Simulation summary

With DFT (r2SCAN), we obtain for Te_Ge at the 30° Shockley partial in germanium (Ge) (No. 227) (Burgers vector 1/6⟨112⟩, line along ⟨110⟩, glide plane (111), core structure: glide set, with its core atoms paired along the line, one defect per 16.1 Å of line) a nearest-neighbour distance of Te in the bulk, charge state +2 of 2.72 Å and a net charge on the tellurium atom from Löwdin population analysis, for the bulk defect with total charge +2 of 0.38 e.